{"formula": "Mg8Cd8OTe3Se12", "sg": "C2", "xc": "HSEsol", "net spin moment [Bohr magnetons per atom]": 0.00}
{"formula": "ZrIrSn", "sg": "P-62m", "xc": "PBEsol", "net spin moment [Bohr magnetons per atom]": 0.00}
{"formula": "NiAl2S4", "sg": "P-3m1", "xc": "r2SCAN+rVV10", "net spin moment [Bohr magnetons per atom]": 0.00}
{"formula": "Li3CoMn2O6", "sg": "C2", "xc": "r2SCAN+U", "net spin moment [Bohr magnetons per atom]": 0.00}
{"formula": "Fe2Pd6Cu", "sg": "Fmmm", "xc": "r2SCAN", "net spin moment [Bohr magnetons per atom]": 0.96}
{"formula": "Cs3Ag2F6", "sg": "C2/c", "xc": "r2SCAN+rVV10", "remark": "the magnetic order is undecided", "net spin moment [Bohr magnetons per atom]": 0.09}
{"formula": "FeCo6Ge", "sg": "P-6m2", "xc": "r2SCAN", "net spin moment [Bohr magnetons per atom]": 1.59}
{"formula": "NaBa2O", "sg": "Cmme", "xc": "r2SCAN+rVV10", "net spin moment [Bohr magnetons per atom]": 0.00}